Computed values

Si substituting for Ir at the Σ3 (111)[1-10] symmetric tilt grain boundary in IrAl with the CsCl structure, 1 solute atom per 0.62 nm² by PBEsol (remark: not checked against measurements) -> segregation energy from a substitutional site in bulk IrAl (negative if bound) (most stable site) -2.18 eV
Cl substituting for Ir at the coincidence interface of IrAl(110) with Ta-terminated WC-type TaN(0001), one solute atom per 1.14 nm², matched at 9:16 surface cells, rotated by 5.9°, TaN strained by -0.4% and -4.2% by RPBE (remark: not checked against measurements; an idealized interface, with no sites tried inside the TaN) -> segregation energy from a substitutional site in bulk IrAl (negative if bound) (most stable site) -1.64 eV
Ir substituting for Al at the metastable form of the coincidence interface of IrAl(110) with O-terminated α-quartz SiO2(0001), substituting on the most open Al site, one antisite atom per 1.27 nm², matched at 10:6 surface cells, rotated by 0°, SiO2 strained by 1.4% and -0.6% by r2SCAN (remark: not checked against measurements; an idealized interface, with no sites tried inside the SiO2; the partner has distorted; the clean interface may be only metastable; the host has moments that may be an artifact) -> segregation energy from a substitutional site in bulk IrAl (negative if bound) -1.23 eV